Calculations on the gas-phase reaction SbCl2(NHMe) → SbCl2 + NHMe with PBE0-D3(BJ) (remark: not checked against measurements) yield a bond dissociation enthalpy at 298 K of 248.7 kJ/mol and an entropy of reaction, ΔS_rxn (T = 298 K, P = 1 bar) of 171 J/(mol K).